DFT results

HISS gives a neutral Y-on-In antisite in Y3PtAu2In3 in P31m (27-atom cell) a N(E) within ~0.4 eV of E_F of 0.397 states/eV per atom. MACE-MPA-0 (machine-learned potential) gives a (100)-oriented Ir2 Mg2 Si1 surface in No. 127 (12.2 Å thick film) a surface energy of 1.7 J/m2.